Calculated properties

With harmonic transition-state theory on RPBE//rev-vdW-DF2, we obtain for the reaction iPr-amd* → CH3CH(CH3)NC(CH3)NC(CH3)CH3* + H* on Ni-terminated δ-Ni2Si(100) (axes b < a < c) (iPr-amd: N,N'-diisopropylacetamidinate) a log10(kf/s⁻¹) at 200 °C of 5.0, a log10(kf/s⁻¹) at 300 °C of 6.5, a log10(kf/s⁻¹) at 400 °C of 7.5 and a log10 of the reverse rate constant in s⁻¹ at 300 °C, per site at unit coverages of 6.1.
Calculations on *CH₂CNC → *CHCNC + *H over Ru(101̄5) with harmonic transition-state theory on optB88-vdW//rev-vdW-DF2 (remark: the same calculation in rev-vdW-DF2 missed its lab check on barriers) yield a log10(kf/s⁻¹) at 200 °C of 4.6, a log10(kf/s⁻¹) at 300 °C of 6.1, a log10(kf/s⁻¹) at 400 °C of 7.2 and a log10 of the reverse rate constant in s⁻¹ at 300 °C, per site at unit coverages of 5.7.
Calculations on the reaction Ir(EtCp)(cod)* → Ir(cyclo[CCH2CH2CHCHCH2CH2CH])(EtCp)* + H* on Ir(111) precovered with 3.7 NH per nm² (1.61 nm² cell, cod: 1,5-cyclooctadiene) with harmonic transition-state theory on r2SCAN+rVV10//rev-vdW-DF2 (remark: the same calculation in rev-vdW-DF2 missed its lab check on clean surfaces' barriers; the search may have missed a lower arrangement of the layer; may be too fast, as any rise to the separated fragments isn't counted) yield a log10(kf/s⁻¹) at 200 °C of 9.4, a log10(kf/s⁻¹) at 300 °C of 10.0 and a log10(kf/s⁻¹) at 400 °C of 10.5.
Calculations on the surface step CH₃CHC(O)CHCHC* + O* → CH₂CHC(O)CHCHC* + OH* on the (211) face of rhodium with harmonic transition-state theory on r2SCAN+rVV10//rev-vdW-DF2 (remark: the same calculation in rev-vdW-DF2 missed its lab check on barriers; the slab's lower magnetic state isn't used) yield a lg(kf/s⁻¹) at 200 °C, site-normalised, unit coverages of 0.1, a lg(kf/s⁻¹) at 300 °C, site-normalised, unit coverages of 2.2, a lg(kf/s⁻¹) at 400 °C, site-normalised, unit coverages of 3.7 and a log10 of the reverse rate constant in s⁻¹ at 300 °C, per site at unit coverages of -2.4.
Calculations on the reaction Ni(CH3N(CH3)CHCH(CH3)O)(dmap)* → Ni(dmap)* + CH3N(CH3)CHCH(CH3)O* on Si-terminated NiSi2(111) (dmap: 1-dimethylamino-2-propoxide) with harmonic transition-state theory on RPBE//rev-vdW-DF2 (remark: an earlier saddle may be higher) yield a log10(kf/s⁻¹) at 200 °C of 13.0, a log10(kf/s⁻¹) at 300 °C of 13.1, a log10(kf/s⁻¹) at 400 °C of 13.1 and a log10 of the reverse rate constant in s⁻¹ at 300 °C, per site at unit coverages of -2.8.
With harmonic transition-state theory on r2SCAN+rVV10//rev-vdW-DF2, we obtain for the reaction CHC* → CH* + C* on Si-terminated Mo3Si(110) (remark: the same calculation in rev-vdW-DF2 missed its lab check on barriers) a log10(kf/s⁻¹) at 200 °C of -4.3, a log10(kf/s⁻¹) at 300 °C of -1.2, a log10(kf/s⁻¹) at 400 °C of 1.0 and a log10 of the reverse rate constant in s⁻¹ at 300 °C, per site at unit coverages of 6.4.
Calculations on the surface step SiHOC(CH₃)(CHC(CH₃)(O))* → acac* + SiH* on the Co/Si-terminated CoSi(100) surface (acac: acetylacetonate) with harmonic transition-state theory on RPBE//rev-vdW-DF2 (remark: the barrier may be too low, as DFT didn't follow the whole path) yield a log10(kf/s⁻¹) at 200 °C of 4.0, a log10(kf/s⁻¹) at 300 °C of 5.7, a log10(kf/s⁻¹) at 400 °C of 6.9 and a log10 of the reverse rate constant in s⁻¹ at 300 °C, per site at unit coverages of 6.8.
With harmonic transition-state theory on rev-vdW-DF2, we obtain for the formation of CH* and OH* from CHOH* on (101̄1)-oriented hexagonal MoSi₂ with a terminating Si layer (remark: this method missed its lab check on barriers) a log10(kf/s⁻¹) at 200 °C of 9.4, a log10(kf/s⁻¹) at 300 °C of 10.0, a log10(kf/s⁻¹) at 400 °C of 10.4 and a log10 of the reverse rate constant in s⁻¹ at 300 °C, per site at unit coverages of -3.3.